First-principles data

NbTi3Ge2 [I4mm] by PET-OMAD-S (machine-learned potential) (remark: without LO-TO splitting) -> highest optical phonon frequency at Γ 341 1/cm
intermetallic CdY2Ag [P4/mmm], -1.2% biaxial strain in the (001) plane by HSE06 -> lowest zone-centre optic mode frequency (negative when imaginary) 76.35 1/cm
two-layer pseudowollastonite (CaSiO3) [C2/c] by r2SCAN+D3(BJ)-ATM -> orientationally averaged electronic relative permittivity εr,∞ 2.717, zero-frequency electronic refractive index (directional average) 1.648 [measured: refractive index = 1.611 (pseudowollastonite, at 589 nm)]
zincblende magnesium telluride by r²SCAN -> orientation-averaged phonon thermal conductivity at 300 K 19.14 W/m·K, lattice thermal conductivity (κxx + κyy + κzz)/3 at 300 K with one isotope per element 20.32 W/m·K